Crystal	Case	Functional	Remark	Shortest bond from adsorbate O to surface Cu [Å]
Co(acac)3 on an unpassivated Cu(111) surface	coverage 0.67 per nm², intact	vdW-DF2	partly dissociated, with a bond stretched by over 18%	2.10